## Ni2AgSn, (100) surface slab, ~9 Å thick ({0001} of the parent hexagonal lattice), outermost Sn replaced by Ge
r2SCAN results
WF: 4.64 eV

## LiFeAl2O6 (space group C2/m), Co_{Fe} defect, 1/5 substitution
r2SCAN results
remark: not the ground state; doubtful: the cell isn't fully relaxed
net magnetic moment of the simulation cell (spin only): 14 Bohr magnetons
maximum local spin moment: 2.563 Bohr magnetons

## Na2RaAs2 (space group I4/mmm), P substituting for As, 1 in 18
PET-MAD-S 1.6 (machine-learned potential) results
substitutional energy: 0.22 eV

## SrAgIn (space group P31m), Au substituting for Ag (next to 3 In and 6 Sr), 1 in 9
SevenNet-l3i5 (machine-learned potential) results
substitutional energy: -0.90 eV

## Pb4GeTe5 (space group I4), (110) surface, 14.2 Å film
HSEsol results
calculated direct gap E_g,dir: 1.567 eV

## NbW3 (space group Immm)
r2SCAN results
remark: doubtful: the average over energy may be far from the value at the Fermi level itself, and can even change the other way
electronic density of states near the Fermi level (within about 0.4 eV): 0.400 states/eV per atom

## In2Ga3Al2N7 (space group Cm), Si_{Ga} defect (site 3 of 3), 16.7% Si doping
LDA results
calculated largest gap near E_F: 1.130 eV
calculated E_LUMO − E_HOMO: 0.000 eV

## tetragonal copper cadmium germanium selenide, Zn_{Cu} defect, 1/8 substitution
r2SCAN+SOC results
remark: doubtful: it includes the strain energy of another functional's geometry
substitutional energy: -0.09 eV

## (10-10) V3W3Ge2 surface (space group R32), 5.9 Å thin film
HSE06 results
calculated band-gap energy: 0.00 eV

## (001) V2Mo2C3 surface (space group C2/m), 10.2 Å thin film
PBEsol results
γ_surf: 2.65 J m-2

## Pt5Al (space group P-62m)
WC results
remark: doubtful: it includes the strain energy of another functional's geometry
formation energy per atom: -0.39 eV per atom

## V6Al2C (space group Immm)
r2SCAN results
a-axis lattice constant: 5.645 angstrom
lattice constant b: 5.938 angstrom
cell parameter along the c axis: 6.927 angstrom

## Ti3In3Al2, (10-10) surface slab, roughly 13 angstroms thick, using the ordered phase's crystallographic axes, outermost aluminum atoms replaced by gallium
HSE06 results
WF: 3.93 eV

## thallium(I) orthoborate (space group P6_3/m), v_{B}^{0} defect, 28-site supercell, all Δμ = 0 relative to the elemental phases
HSE06 results
remark: doubtful: it includes the strain energy of another functional's geometry
ΔE_f: 9.77 eV

## Ta3GeN (space group Cmcm), As_{Ge} defect, 1/6 substitution
TM results
electronic density of states near the Fermi level (within about 0.4 eV): 0.449 states/eV per atom

## Ca3Au2Zn9 (space group C2/m), v_{Ca}^{0} defect (next to 2 Au and 14 Zn), supercell of 28 atoms
r2SCAN+SOC results
electronic density of states near the Fermi level (within about 0.4 eV): 0.368 states/eV per atom

## MnPd6Al (space group P4/mmm), Al_{Mn}^{0} defect, supercell of 32 atoms
r2SCAN results
mean radial displacement of the defect's first coordination shell (positive outward): -0.020 angstrom
maximum change in position of a host atom: 0.027 angstrom

## GaGeSe (space group R-3m), Ga_{Ge}^{0} defect, supercell of 24 atoms
HSE06+D3(BJ) results
calculated largest gap near E_F: 0.553 eV
calculated E_LUMO − E_HOMO: 0.000 eV

## ZnAl2O4 spinel (space group Fd-3m), Se substituting for O, 1 in 16
r2SCAN+D4 results
substitutional energy: 6.61 eV

## (100) MoNiSi surface (space group Pnma), 6.0 Å thin film
r2SCAN results
mean distance to the closest neighbouring atom: 2.348 angstrom
vertical distance between the film's topmost and bottommost nuclei: 5.646 angstrom
min. internuclear distance: 2.213 angstrom

## ScAgTe2 (space group P-421m), (001) surface, 13.7 Å film
r2SCAN results
electron affinity: 4.19 eV

## (100) BeZnSn2As4 surface (space group I-4), 5.7 Å thin film
HISS+SOC results
calculated band-gap energy: 1.10 eV

## ordered Rb2S0.5Te0.5 (space group R-3m)
MACE-MPA-0+D3(BJ) (machine-learned potential) results
C44: 7.14 GPa
Voigt-Reuss-Hill Poisson ratio ν_VRH: 0.328
polycrystalline longitudinal sound velocity: 2.708 km s⁻¹
transverse elastic wave velocity in the polycrystal: 1.370 km s⁻¹
Θ_D (elastic): 129.5 K

## CaSO4 (space group I41/a), Ag substituting for Ca, 1 in 8
r2SCAN+D3(BJ) results
net magnetic moment of the simulation cell (spin only): 0.998 Bohr magnetons
maximum local spin moment: 0.374 Bohr magnetons

## MgNi5, (010) film, about 11 Å thick, with Au for the outermost Ni
mBEEF results
calculated band-gap energy: 0.00 eV

## Cs4Cl3F (space group Pm-3m)
PBEsol results
remark: doubtful: the cell and its end members may not have kept one structure
mixing enthalpy with respect to Fm-3m CsF and Fm-3m CsCl: 57.24 meV/atom

## Sr2TiAlO6 (space group Fm-3m), v_{Ti}^{0} defect, supercell of 40 atoms
PBEsol results
electronic density of states near the Fermi level (within about 0.4 eV): 0.744 states/eV per atom

## (100) AgAl surface (space group P4/nmm), 5.7 Å thin film
PBEsol results
electronic density of states near the Fermi level (within about 0.2 eV): 0.399 states/eV per atom

## FePt4Pd4 (space group I4/mmm)
PET-OMat-S (machine-learned potential) results
formation energy per atom: -0.12 eV per atom

## Ag2Cu7 (space group C2/m), v_{Cu}^{0} defect (next to 4 Ag and 7 Cu), supercell size: 27 atoms, chemical potential limit: Ag-rich
MACE-MPA-0 (machine-learned potential) results
ΔE_f: 0.77 eV

## (110) AuCu2Zn surface (space group Pmmm), 8.7 Å thin film
HSE06 results
WF: 4.78 eV

## La4NiGa3 (space group Pmm2), neutral La-on-Ni antisite, 32-atom cell
PBEsol+DMFT results
largest local d moment surviving at long times in the paramagnet: 0.064 Bohr magnetons
max. instantaneous d moment: 1.022 Bohr magnetons